Simulation summary

C2Sc3Ti (Pmma, No. 51), dilute O solute
functional: r²SCAN
solution energy of O on the C site: -7.08 eV
heat of solution of oxygen on the carbon sublattice at the solubility limit: -0.23 eV
relaxation volume of O on the C site: -5.8 Å³

CCuSc2 (P4/nmm, No. 129), dilute O solute
functional: r²SCAN
solution energy of O on the C site: -7.43 eV
heat of solution of oxygen on the carbon sublattice at the solubility limit: -0.58 eV
relaxation volume of O on the C site: -4.0 Å³

LuScC (R-3m), dilute O solute
functional: r²SCAN
solution energy of O on the C site: -6.53 eV
heat of solution of oxygen on the carbon sublattice at the solubility limit: 0.32 eV
relaxation volume of O on the C site: -7.5 Å³

C2NbW (P63/mmc, No. 194), dilute O solute
functional: r²SCAN
solution energy of O on the C site: -2.23 eV
heat of solution of oxygen on the carbon sublattice at the solubility limit: 1.32 eV
relaxation volume of O on the C site: 2.3 Å³

C4Ta4W (P4/nmm, No. 129), dilute O solute
functional: r²SCAN
solution energy of O on the C site: -3.15 eV
heat of solution of oxygen on the carbon sublattice at the solubility limit: 0.77 eV
relaxation volume of O on the C site: 1.4 Å³

C7Hf4Sc2Ta2 (C2/m, No. 12), dilute O solute
functional: r²SCAN
solution energy of O on the C site: -8.97 eV
heat of solution of oxygen on the carbon sublattice at the solubility limit: -2.23 eV
relaxation volume of O on the C site: -5.1 Å³

CScTa (R-3m, No. 166), dilute O solute
functional: r²SCAN
solution energy of O on the C site: -7.20 eV
heat of solution of oxygen on the carbon sublattice at the solubility limit: -0.38 eV
relaxation volume of O on the C site: -4.1 Å³

Sc4Ta2C5 (P1), dilute O solute
functional: r²SCAN
solution energy of O on the C site: -6.44 eV
heat of solution of oxygen on the carbon sublattice at the solubility limit: 0.31 eV
relaxation volume of O on the C site: -3.4 Å³

C21Sc17Ta4Ti4 (P-1, No. 2), dilute O solute
functional: r²SCAN
solution energy of O on the C site: -7.56 eV
heat of solution of oxygen on the carbon sublattice at the solubility limit: -0.71 eV
relaxation volume of O on the C site: -4.2 Å³

C2NbTa (P63/mmc, No. 194), dilute O solute
functional: r²SCAN
solution energy of O on the C site: -3.10 eV
heat of solution of oxygen on the carbon sublattice at the solubility limit: 0.85 eV
relaxation volume of O on the C site: 0.4 Å³

Sc4Hf4C7 (P2/m), dilute O solute
functional: r²SCAN
solution energy of O on the C site: -7.74 eV
heat of solution of oxygen on the carbon sublattice at the solubility limit: -0.89 eV
relaxation volume of O on the C site: -3.5 Å³

C5Hf4Sc (I4/m, No. 87), dilute O solute
functional: r²SCAN
solution energy of O on the C site: -6.25 eV
heat of solution of oxygen on the carbon sublattice at the solubility limit: 0.24 eV
relaxation volume of O on the C site: -1.5 Å³

C3Sc3Ta (C2/m, No. 12), dilute O solute
functional: r²SCAN+rVV10
solution energy of O on the C site: -7.07 eV
heat of solution of oxygen on the carbon sublattice at the solubility limit: -0.06 eV
relaxation volume of O on the C site: -6.0 Å³

C4Hf2Sc3Ti (C2/m, No. 12), dilute O solute
functional: r²SCAN
solution energy of O on the C site: -6.62 eV
heat of solution of oxygen on the carbon sublattice at the solubility limit: 0.23 eV
relaxation volume of O on the C site: -4.1 Å³

BC3Sc3 (P4/mmm, No. 123), dilute O solute
functional: r²SCAN+rVV10
solution energy of O on the C site: -6.65 eV
heat of solution of oxygen on the carbon sublattice at the solubility limit: -0.03 eV
relaxation volume of O on the C site: -4.9 Å³

C4NbSc4 (C2/m, No. 12), dilute O solute
functional: r²SCAN
solution energy of O on the C site: -7.11 eV
heat of solution of oxygen on the carbon sublattice at the solubility limit: -0.35 eV
relaxation volume of O on the C site: -4.0 Å³

AlC2Zr3 MAX phase, dilute O solute
functional: r²SCAN
solution energy of O on the C site: -5.56 eV
heat of solution of oxygen on the carbon sublattice at the solubility limit: 0.23 eV
relaxation volume of O on the C site: -4.4 Å³

C5Hf2Sc4 (P2/m, No. 10), dilute O solute
functional: r²SCAN
solution energy of O on the C site: -7.82 eV
heat of solution of oxygen on the carbon sublattice at the solubility limit: -0.97 eV
relaxation volume of O on the C site: -3.8 Å³

CScZr (P4/nmm, No. 129), dilute O solute
functional: r²SCAN
solution energy of O on the C site: -6.11 eV
heat of solution of oxygen on the carbon sublattice at the solubility limit: 0.73 eV
relaxation volume of O on the C site: -2.1 Å³

Sc3HfC2 (P-3m1), dilute O solute
functional: r²SCAN
solution energy of O on the C site: -8.78 eV
heat of solution of oxygen on the carbon sublattice at the solubility limit: -1.94 eV
relaxation volume of O on the C site: -5.5 Å³